## Co replacing Si at the coincidence heterointerface of CoSi(001) in the B20 structure and the Ti-terminated (111) face of TiN, most stable site, 1.15 nm² per antisite atom, 6:15 coincidence of surface unit cells, 0° in-plane rotation, strain in TiN of 1.5% and -2.4%
r2SCAN meta-GGA results
remark: an idealized interface, with no sites tried inside the TiN; the host has moments that may be an artifact; the interface was relaxed in a higher electronic state
shortest Co-Ti bond length at the antisite atom: 2.32 Å
distance from the Co antisite atom to the nearest other Co atom: 2.41 Å
shortest Co-Si bond length at the antisite atom: 2.43 Å
Co-antisite Bader charge: -0.52 e
Hirshfeld magnetic moment of the Co antisite: 1.33 Bohr magnetons
V_Voronoi of the Co antisite atom: 11.8 Å³